{"formula": "(110) Sc₃Zr surface", "sg": "P4/mmm", "case": "11.3 Å slab", "xc": "vdW-DF2", "electron work function [eV]": 3.4}
{"formula": "(11-20) NbAuAl surface", "sg": "P-6m2", "case": "13.1 Å slab", "xc": "HSE12s", "remark": "doubtful: it includes the strain energy of another functional's geometry", "E_surf [J m-2]": 1.8}
{"formula": "(010) Ga₂AlAsSe₃ surface", "sg": "Cm", "case": "9.7 Å slab", "xc": "HSE06 hybrid DFT", "remark": "doubtful: the cell's symmetry or starting geometry may have kept it from a lower structure", "E_surf [J m-2]": 0.4}
{"formula": "CaAu₂", "sg": "Imma", "case": "neutral Hᵢ center, supercell of 24 atoms, under calcium-rich conditions", "xc": "PET-OMat-S (machine-learned potential)", "formation energy [eV]": 0.3}
{"formula": "Y₂Ni₂O₅", "sg": "P4₂/m", "xc": "r2SCAN meta-GGA", "calculated band-gap energy [eV]": 1.1}
{"formula": "V₂O₅", "sg": "P2₁/c", "case": "nanosheet, 1-layer-thick film", "xc": "rVV10", "valence band maximum below the vacuum level [eV]": 8.9}
{"formula": "V2GaC", "sg": "P63/mmc", "case": "Nb substituting for V, 1 in 16", "xc": "HSEsol", "electronic density of states near the Fermi level (within about 0.4 eV) [states/eV per atom]": 0.390}
{"formula": "Mn2Fe4Co", "sg": "R3m", "case": "(11-20) surface, 3.6 Å film", "xc": "DFT (PBEsol)", "remark": "doubtful", "net magnetic moment μ [μB per atom]": 1.9}
{"formula": "ordered In₀.₈₇₅Al₀.₁₂₅P", "sg": "Fmm2", "xc": "DFT (PBEsol)", "arithmetic mean of the Voigt and Reuss shear moduli [GPa]": 33.69, "Young's modulus (Voigt–Reuss–Hill average) [GPa]": 86.96, "VRH Poisson's ratio": 0.290, "H_V (empirical estimate) [GPa]": 5.088}
{"formula": "La2Cr2C3", "sg": "C2/m", "case": "neutral H interstitial, 28-atom cell, from the pure elements", "xc": "r2SCAN meta-GGA", "formation energy [eV]": -0.5}
{"formula": "VRu₃", "case": "(111) surface slab, approx. thickness 9 Å, Ir instead of the outermost Ru", "xc": "PBEsol+DMFT", "calculated band-gap energy [eV]": 0.0}
{"formula": "FeCo2Ni", "sg": "P4mm", "xc": "BEEF-vdW", "electronic density of states near the Fermi level (within about 0.2 eV) [states/eV per atom]": 0.814, "average electron speed at the Fermi level [10⁵ m/s]": 3.471, "spin polarization near the Fermi level [%]": -60.08, "maximum local spin moment [μB]": 2.555}
{"formula": "Mg3Cu2Zn2P4", "sg": "P-3m1", "case": "neutral Zn vacancy, 33-atom cell, from the pure elements", "xc": "MACE-MPA-0 (machine-learned potential)", "formation energy [eV]": 0.2}
{"formula": "(100) NaLiTe surface", "sg": "P4/nmm", "case": "13.4 Å slab", "xc": "r2SCAN+rVV10", "valence band maximum below the vacuum level [eV]": 4.7}
{"formula": "Hf₃WAl₈", "sg": "Cm", "case": "neutral Hf(Al) center (site 1 of 4), 36-atom host supercell", "xc": "SOGGA", "electronic density of states near the Fermi level (within about 0.4 eV) [states/eV per atom]": 0.505}
{"formula": "(100) Li₂TlAsS₄ surface", "sg": "I-42m", "case": "6.6 Å slab", "xc": "TM", "conduction band minimum below the vacuum level [eV]": 3.8}